Calculated properties

formula	space group	system	functional	remark	mean clamped-ion dielectric constant	polarization-averaged long-wavelength refractive index
Be2Cd2STe3	P-4m2	on the lattice of Be2Zn2STe3	DFT-PBEsol	doubtful	8.629	2.938